DFT results

## monoclinic In5Ga3As8 (Pm, no. 6)
LAK results
remark: doubtful: it includes the strain energy of another functional's geometry
total energy with respect to the Pmm2 configuration with 38% unlike-atom pairs: 4.522 meV/atom